Calculations on Ir substituting for Co (12-fold site) in Co4N in Pm-3m (1 in 32) with OFR2 yield a density of states N(E) averaged over approximately EF ± 0.4 eV of 1.048 states/eV per atom, a spin polarization P close to the Fermi level of -72.29 %, a net μ_spin per cell of 50.42 Bohr magnetons and a maximum site-projected spin moment of 2.021 Bohr magnetons. With SOGGA, we obtain for Ge substituting for In (site 1 of 2) in Pd3InAs in P1 (1 in 6) a density of states N(E) averaged over approximately EF ± 0.4 eV of 0.389 states/eV per atom. With r²SCAN+SOC, we obtain for the neutral V_Nb defect (4-fold site) in triclinic W2Nb2S7Te in P1 (24 atoms per supercell) a density of states N(E) averaged over approximately EF ± 0.4 eV of 0.353 states/eV per atom. With LDA, we obtain for the neutral V_In defect (6-fold site) in rhombohedral SnGeIn4Se8 in R3m (28 atoms per supercell) a density of states N(E) averaged over approximately EF ± 0.4 eV of 0.237 states/eV per atom.